According to PBEsol on r2SCAN+rVV10 geometries, an isolated slab with 4 metal-atom layers built from bulk P21/c Hf0.5Zr0.5O2 in the (-101) orientation (alternating Hf and Zr planes, bare surfaces) (remark: not checked against measurements; the film left that phase as it relaxed, and what it became depends on the search) has a surface excess energy per unit area relative to the parent crystal, averaged over both sides of 1.304 J m-2, a ΔE vs. bulk monoclinic (P21/c) of 713.1 meV per cation and a magnitude of the vacuum potential step across the slab of 0.00 eV.
At the LDA on r2SCAN+rVV10 geometries level, a vacuum-separated HfO2 (101) slab containing 2 cation planes and constructed from the tetragonal structure (space group P42/nmc) (indexed with a = 3.6 Å, b = 3.6 Å, c = 5.2 Å, slab cell relaxed in plane, per-area values normalized to the as-cut area, no adsorbates) (remark: not checked against measurements; the film left that phase as it relaxed, and what it became depends on the search) shows a surface excess energy per unit area relative to the parent crystal, averaged over both sides of 0.954 J m-2, a ΔE vs. bulk monoclinic (P21/c) of 780.2 meV per cation and a magnitude of the vacuum potential step across the slab of 0.00 eV.
According to LDA on r2SCAN+rVV10 geometries, a free-standing (010) film of 6 cation layers cut from non-polar orthorhombic (Pbcn) ZrO2 (indexed on a 5.0 × 5.6 × 5.2 Å cell, bare) (remark: not checked against measurements; the Pbcn crystal isn't quite a minimum; the film left that phase as it relaxed, and what it became depends on the search) has a surface excess energy per unit area relative to the parent crystal, averaged over both sides of 1.220 J m-2, a ΔE vs. bulk monoclinic (P21/c) of 529.0 meV per cation and a magnitude of the vacuum potential step across the slab of 0.00 eV.